We ran DFT (r2SCAN) on the Au2In3(0001) surface (P63/mmc) (13.2 Å film) (remark: doubtful) and found that its density of states within about 0.2 eV of the Fermi energy is 0.372 states/eV per atom.
We ran DFT (r2SCAN) on the WRuB4(11-20) surface (P-6m2) (4.4 Å film) and found that its density of states within about 0.2 eV of the Fermi energy is 0.405 states/eV per atom.
We ran DFT (r2SCAN) on the SrFe2P2(101) surface (I4/mmm) (10.7 Å film) (remark: doubtful) and found that its density of states within about 0.2 eV of the Fermi energy is 0.413 states/eV per atom, its near-EF spin polarization is -16.28 % and its maximum spin magnetic moment on a single atom is 2.110 μB.
When TiRh2 (Cmmm) is calculated with DFT-PBEsol, the density of states within about 0.2 eV of the Fermi energy is 0.693 states/eV per atom.
We ran DFT (LDA) on Ti2NbCN2 (I4/mmm) and found that its density of states within about 0.2 eV of the Fermi energy is 0.351 states/eV per atom.
We ran DFT (r2SCAN) on the (010) surface of Sc6GeSe2S3 (C2/m) (5.6 Å film) and found that its density of states within about 0.2 eV of the Fermi energy is 0.400 states/eV per atom.
When a (110) slab of MgAgBi (about 12 Å thick, with Cu for the outermost Ag) is calculated with DFT (r2SCAN), the density of states within about 0.2 eV of the Fermi energy is 0.100 states/eV per atom.
When Mn2Fe2Co (R-3m) is calculated with DFT (r2SCAN), the density of states within about 0.2 eV of the Fermi energy is 1.412 states/eV per atom.
When a (110) slab of Hf3MoRu2 (about 11 Å thick) is calculated with DFT-PBEsol, the density of states within about 0.2 eV of the Fermi energy is 0.972 states/eV per atom.
We ran hybrid DFT (HSE06) on the (001) surface of PtPd2Cu (Cmcm) (3.8 Å film) and found that its density of states within about 0.2 eV of the Fermi energy is 0.641 states/eV per atom.
We ran HSE06+D3(BJ) on a free-standing 2D crystal of NbWMoSe6 (Cm) (1 layer) and found that its density of states within about 0.2 eV of the Fermi energy is 0.358 states/eV per atom.
When SrScSb (P4/nmm) is calculated with DFT (r2SCAN), the density of states within about 0.2 eV of the Fermi energy is 0.944 states/eV per atom.
We ran DFT (r2SCAN) on the BaRuIrAs2(100) surface (I-4m2) (6.1 Å film) and found that its density of states within about 0.2 eV of the Fermi energy is 0.510 states/eV per atom.
When a (110) slab of RhPdZnGa (about 8 Å thick, with Sn for the outermost Ga) is calculated with rev-vdW-DF2, the density of states within about 0.2 eV of the Fermi energy is 0.300 states/eV per atom.
We ran vdW-DF-cx on SrAgIn (P-62m) and found that its density of states within about 0.2 eV of the Fermi energy is 0.600 states/eV per atom.
When the LaHfRh2(110) surface (P4/mmm) (9.2 Å film) is calculated with DFT-PBEsol, the density of states within about 0.2 eV of the Fermi energy is 0.653 states/eV per atom.
When a (100) slab of KAgF5 (about 13 Å thick (on the ordered crystal's own axes), with Br for the outermost F) is calculated with hybrid DFT (HSE06), the density of states within about 0.2 eV of the Fermi energy is 0.234 states/eV per atom.
We ran DFT (r2SCAN) on the CaPtSiGe2(100) surface (I4mm) (17.4 Å film) and found that its density of states within about 0.2 eV of the Fermi energy is 0.302 states/eV per atom.
We ran DFT (r2SCAN) on Y3IrO (Cmcm) and found that its density of states within about 0.2 eV of the Fermi energy is 0.579 states/eV per atom.
We ran hybrid DFT (HSE06) on the Ti5Sn(100) surface (Cmmm) (8.0 Å film) and found that its density of states within about 0.2 eV of the Fermi energy is 0.554 states/eV per atom.
When the (010) surface of WIrRh (P21/m) (8.7 Å film) is calculated with mBEEF, the density of states within about 0.2 eV of the Fermi energy is 1.088 states/eV per atom.
We ran r2SCAN+D3(BJ)-ATM on YGaGe (P3m1) and found that its density of states within about 0.2 eV of the Fermi energy is 0.142 states/eV per atom.
When the Ti2Te(100) surface (C2/m) (14.1 Å film) is calculated with v2-sregTM, the density of states within about 0.2 eV of the Fermi energy is 0.959 states/eV per atom.
We ran r2SCAN+SOC on the (001) surface of Ta4Nb (I4/m) (9.8 Å film) and found that its density of states within about 0.2 eV of the Fermi energy is 0.807 states/eV per atom.
When the Mn3Ge(10-11) surface (P63/mmc) (12.0 Å film) is calculated with DFT (r2SCAN), the density of states within about 0.2 eV of the Fermi energy is 0.714 states/eV per atom, the near-EF spin polarization is -32.72 % and the maximum spin magnetic moment on a single atom is 4.101 μB.
When the (110) surface of AgAl (P4/mmm) (10.1 Å film) is calculated with DFT (LDA) (remark: doubtful), the density of states within about 0.2 eV of the Fermi energy is 0.389 states/eV per atom.
We ran DFT-PBEsol on the Rb2TiF5(010) surface (Immm) (6.3 Å film) and found that its density of states within about 0.2 eV of the Fermi energy is 0.471 states/eV per atom, its near-EF spin polarization is 85.55 % and its maximum spin magnetic moment on a single atom is 0.577 μB.
When the W(311) surface (Pm-3n) (3.6 Å film) is calculated with r2SCAN+SOC, the density of states within about 0.2 eV of the Fermi energy is 1.069 states/eV per atom.
When V4AuAlC2 (P-6m2) is calculated with DFT-PBEsol, the density of states within about 0.2 eV of the Fermi energy is 0.475 states/eV per atom, the modulus of rigidity (Hill average) is 121.7 GPa, the Hill Young's modulus EH is 303.6 GPa, the elastic stiffness coefficient c11 is 373.2 GPa, the elastic stiffness coefficient c12 is 108.5 GPa and the elastic stiffness coefficient c13 is 123.1 GPa.
We ran DFT (r2SCAN) on the (101) surface of Ni2AuSn (I4/mmm) (4.4 Å film) (remark: doubtful) and found that its density of states within about 0.2 eV of the Fermi energy is 0.676 states/eV per atom.
We ran rev-vdW-DF2 on the HfZr2N(100) surface (Cmc21) (6.4 Å film) and found that its density of states within about 0.2 eV of the Fermi energy is 0.952 states/eV per atom.
When the (11-20) surface of LaFe (R-3m) (3.9 Å film) is calculated with DFT-PBEsol, the density of states within about 0.2 eV of the Fermi energy is 1.406 states/eV per atom, the near-EF spin polarization is -1.84 % and the maximum spin magnetic moment on a single atom is 0.987 μB.